| Formula | Space group | System | Theory | Plasma energy of the free electrons [eV] |
|---|---|---|---|---|
| Na2Sr2Hg | #123 | wavelength: 633, thickness: 10 | PBEsol, from the optical spectrum | 3.68 |